Computed values

| compound | space group | case | functional | remark | result |
|---|---|---|---|---|---|
| HfO3TeZr | - | neutral Zr vacancy in a sheet, 24-atom cell, from the pure elements | WC | doubtful: it includes the strain energy of another functional's geometry | formation energy 3.84 eV |
| Si-II (001) | - | 10.6 Å film | PW91 | doubtful | density of states within about 0.2 eV of the Fermi level 0.339 states/eV per atom |
| Ti4VCrC4 | C2/m | neutral Cr-on-Ti antisite (site 1 of 2), 30-atom cell | LDA | - | mean outward shift of the defect site's first shell of neighbours -0.048 Å; largest shift of a host atom 0.055 Å |
| A-type La2O3 | - | Ce-for-La substitution, 1 in 12 | PET-OMat-S (machine-learned potential) | - | substitution energy 0.16 eV |
| Mo2TaW (010) | Cmm2 | 4.6 Å film | LDA | - | calculated band gap 0.00 eV |
| MnO4V (100) | Pmn2_1 | 7.2 Å film | PBE | - | magnetic moment 0.67 μB per atom |
| ClLuO | P4/nmm | - | PBE | - | mean electronic relative permittivity 3.675; long-wavelength refractive index (mean over directions) 1.917; birefringence (extraordinary less ordinary index) -0.222 |
| O5TaV (010) | P2_1/m | 5.6 Å film | vdW-DF2 | - | electron affinity 5.05 eV |